Computed values

Compound; Space group; Case; Functional; Net moment [μB per atom]
Pt5PdCo6; Immm, #71; biaxial ε∥ = +1.6%, (001) plane; GGA-PBEsol; 1.12